Computed values

We ran r2SCAN on the (001) surface of NbPd6Au [P4/mmm] (ending in PdAu over 2 Pd and, on the other side, ending in 2 Pd over NbPd) and found that its surface energy averaged over both terminations is 1.42 J/m² and its average of the principal surface stresses (mean of both faces, tension positive) is 1.4 N/m.
We ran r2SCAN on the (0001) surface of Nb7Ni6 [R-3m] (ending in Nb over Nb and Nb and, on the other side, ending in 3 Ni over Nb) and found that its surface energy averaged over both terminations is 2.40 J/m² and its average of the principal surface stresses (mean of both faces, tension positive) is 1.2 N/m.
When the (101) surface of NdFe4Al8 [I4/mmm] (ending in Al over Fe2Al2 and, on the other side, ending in Al over NdFe2Al2) is calculated with r2SCAN, the surface energy averaged over both terminations is 1.73 J/m² and the average of the principal surface stresses (mean of both faces, tension positive) is 0.5 N/m.
When Heusler GdAg2In(100) surface (2 Ag termination above GdIn and, on the other side, GdIn termination above 2 Ag) is calculated with r2SCAN, the surface energy averaged over both terminations is 1.19 J/m² and the average of the principal surface stresses (mean of both faces, tension positive) is 1.7 N/m.
When Ba2IrO4(101) surface [#139] (half a layer of Ba termination above O) is calculated with r2SCAN, the surface energy averaged over both terminations is 0.94 J/m² and the average of the principal surface stresses (mean of both faces, tension positive) is 2.2 N/m.
We ran r2SCAN on ErCuIn(0001) surface [#189] (Cu2In3 termination above Er3Cu and, on the other side, Er3Cu termination above Cu2In3) and found that its surface energy averaged over both terminations is 1.39 J/m² and its average of the principal surface stresses (mean of both faces, tension positive) is 1.3 N/m.
When skutterudite CoP3(100) surface (P termination above P and Co and, on the other side, P termination above Co) is calculated with r2SCAN, the surface energy averaged over both terminations is 1.49 J/m² and the average of the principal surface stresses (mean of both faces, tension positive) is -1.1 N/m.
We ran r2SCAN+rVV10 on the (101) surface of BaLa5Te8 [I-4] (ending in half a plane of Te over Ba and, on the other side, ending in half a plane of Te over La and Te) and found that its surface energy averaged over both terminations is 0.73 J/m² and its average of the principal surface stresses (mean of both faces, tension positive) is 1.0 N/m.
We ran r2SCAN on Ba3Pt2O7(110) surface [#9] (O (out of 4 O) termination above O and, on the other side, 3 O (out of 4 O) termination above Pt) and found that its surface energy averaged over both terminations is 1.03 J/m² and its average of the principal surface stresses (mean of both faces, tension positive) is -1.1 N/m.
We ran r2SCAN on the (100) surface of La2Ni4GaSb3 [P-4m2] (ending in LaNi2GaSb over LaNi2Sb2 and, on the other side, ending in LaNi2Sb2 over LaNi2GaSb) and found that its surface energy averaged over both terminations is 1.11 J/m² and its average of the principal surface stresses (mean of both faces, tension positive) is 2.0 N/m.
We ran r2SCAN on the (001) surface of TiW [Amm2] (ending in Ti3W over Ti and, on the other side, ending in 3 W over Ti) and found that its surface energy averaged over both terminations is 2.59 J/m² and its average of the principal surface stresses (mean of both faces, tension positive) is 1.6 N/m.
We ran r2SCAN on MgCu2(111) surface [#227] (half a layer of Mg termination above Cu and, on the other side, half a layer of Mg termination above 3 Cu) and found that its surface energy averaged over both terminations is 1.43 J/m² and its average of the principal surface stresses (mean of both faces, tension positive) is 0.8 N/m.
When BaAu2InSn(001) surface [#129] (In termination above 2 Au and, on the other side, Ba termination above Au) is calculated with r2SCAN, the surface energy averaged over both terminations is 0.79 J/m² and the average of the principal surface stresses (mean of both faces, tension positive) is 0.6 N/m.
When Ta3W(011) surface [#71] (Ta termination above W and, on the other side, Ta termination above Ta and W) is calculated with r2SCAN, the surface energy averaged over both terminations is 3.03 J/m² and the average of the principal surface stresses (mean of both faces, tension positive) is 2.9 N/m.
When skutterudite BaRu4Sb12(110) surface (half a layer of Sb termination above Ru2Sb2 and, on the other side, half a layer of Sb termination above Sb) is calculated with r2SCAN, the surface energy averaged over both terminations is 1.06 J/m² and the average of the principal surface stresses (mean of both faces, tension positive) is 0.1 N/m.
We ran r2SCAN on NiAs-type MoN(0001) surface (N termination above Mo and, on the other side, Mo termination above N) and found that its surface energy averaged over both terminations is 3.34 J/m² and its average of the principal surface stresses (mean of both faces, tension positive) is -2.1 N/m.